r2SCAN run on B₂LaRh₃ [#191] finished: r2SCAN electron-phonon resistivity at room temperature in the lowest-resistivity direction, including any SOC correction = 15.46 μΩ-cm
r2SCAN+rVV10 run on InSn2Te3 [P-3m1] finished: ω_p,a = 3.67 eV, plasma frequency along the b axis = 3.67 eV, c-axis plasma frequency = 4.24 eV, maximum plasma frequency over all directions = 4.24 eV
r2SCAN run on N₂Ti₄Zn [#194] finished: average volume per atom = 12.7 A^3/atom
r2SCAN run on Li2Pd3Au7 [Fmmm] finished: shear elastic modulus = 33 GPa, E = 91 GPa
r2SCAN run on CdIn₅O₈ [#216], (100)-oriented surface finished: WF = 4.00 eV
r2SCAN run on GaVO₄ (gallium vanadate) [#63] finished: average volume per atom = 11.4 A^3/atom
r2SCAN run on Lu₂O₅Zr [#63] finished: shear elastic modulus = 57 GPa, E = 154 GPa
rev-vdW-DF2 run on AlCOSc [#186] finished: crystal density = 3.57 g/cm^3
r2SCAN run on Zr6FeBi2 [P-62m] finished: ΔE_f = -0.34 eV/atom
r2SCAN run on Ti2AlN [P63/mmc] finished: Fermi velocity (RMS average) = 4.14 10⁵ m/s, ω_p,a = 4.14 eV, plasma frequency along the b axis = 4.14 eV, c-axis plasma frequency = 3.54 eV
r2SCAN+U run on CuMgO₇V₂ [#13] finished: net magnetization = 0.00 μB/atom
r2SCAN run on HfOZr₄ [#9] finished: ΔE_f = -0.99 eV/atom
r2SCAN run on epsilon-Ag2V4O11 [C2/m] finished: lattice contribution to the thermal conductivity at room temperature, maximized over direction (Boltzmann equation, r2SCAN functional) = 3.14 W m⁻¹ K⁻¹
r2SCAN+rVV10 run on Sb₂TeY₃ [#71] finished: calculated energy gap = 0.00 eV
r2SCAN+rVV10 run on Ge₂HgSb₂ [#166] finished: width of the photon-energy interval showing hyperbolic behaviour = 0.00 eV, C* = 6, CIE L* = 88, CIE a* = -6, CIELAB b* = -1, minimum plasma frequency over polarization directions = 5.49 eV
r2SCAN+rVV10 run on TaNbB [Cmcm], (151) surface finished: E_surf = 3.50 J/m^2